Calculated properties

* NaInBr4 in P2_12_12_1, no. 19: r2SCAN and r2SCAN+rVV10 ion-clamped dielectric constant 3.24, ionic dielectric constant 3.74, optical refractive index 1.80, optical birefringence 0.024, reflectivity below the band gap 0.082, electronic polarizability 19.2 Å³ per formula unit
* chalcopyrite BeSnAs2 in I-42d: r2SCAN + spin-orbit coupling (remark: The undoped crystal's own electrons and holes change the coefficient by 10 μV/K or more up to 10¹⁸ per cm³ at 900 K, and the second set's often at heavier doping and lower temperature too. Those values hang on the gap, and on giving electrons and holes the same relaxation time. r2SCAN usually makes a gap too narrow. HSE06 gives these bands a gap of 1.22 eV) thermoelectric power of the undoped crystal parallel to the a axis at 600 K -173 μV/K, thermoelectric power of the undoped crystal parallel to the a axis at 900 K -123 μV/K, undoped c-axis Seebeck coefficient at 600 K 541 μV/K, undoped c-axis Seebeck coefficient at 900 K 369 μV/K
* ZnGa3ON3 in P1, no. 1: r2SCAN + spin-orbit coupling S (undoped, highest-σ direction, 900 K) -638 μV/K, intrinsic S at T = 900 K along the principal axis with the second-largest σ -679 μV/K, Seebeck coefficient α without doping (third most conductive axis, T = 900 K) -950 μV/K
* MgAs2 in I4122, holes: HSE06 + spin-orbit coupling peak relaxation-time-normalized power factor at room temperature 6.9 ×10¹⁰ W/(m K² s), peak relaxation-time-normalized power factor at 600 K 23 ×10¹⁰ W/(m K² s), peak relaxation-time-normalized power factor at 900 K 38 ×10¹⁰ W/(m K² s)